Na₂LiGaAs₂ [Cmce], point defect Ge_{As} (site 1 of 2), 1 in 8; RPBE (remark: doubtful: the moment doesn't fit the electron count, so bands are partly filled on this k-mesh); total spin moment per cell 0.774 μB; maximum local spin moment 0.152 μB
GaAlAs₂ [P3m1], neutral point defect V_{Al}, under -0.8% of biaxial strain in the (0001) plane, 36-atom cell; PBE+D3 (remark: doubtful); total spin moment per cell 0.007 μB; maximum local spin moment 0.001 μB
KAgGeF₆ [F-43m], neutral point defect V_{K}, 36-atom cell; DFT (PBE) (remark: doubtful); total spin moment per cell 0.261 μB; maximum local spin moment 0.049 μB
willemite-II trisilicon tetranitride, point defect In_{Si}, 16.7% In; DFT (PBEsol); total spin moment per cell 0.981 μB; maximum local spin moment 0.120 μB
MoSi2-type FeAl₂, neutral point defect Hᵢ, 27-atom cell; MS2; total spin moment per cell 1 μB; maximum local spin moment 0.378 μB
HfZrTi₂O₈ [Cm], neutral point defect V_{O} (site 1 of 8), 36-atom cell; DFT (PBEsol) (remark: doubtful: the moment doesn't fit the electron count, so bands are partly filled on this k-mesh); total spin moment per cell 0.518 μB; maximum local spin moment 0.077 μB
Al₂TaNbO₈ [Cm], point defect Cd_{Al} (site 1 of 2), 1 in 6; AM05; total spin moment per cell 1 μB; maximum local spin moment 0.266 μB
GaAlTe₂, neutral point defect Ga_{Te} (next to 3 Ga) in a sheet, under -0.8% of biaxial strain in its plane, 36-atom cell; HSEsol (remark: doubtful); total spin moment per cell 1 μB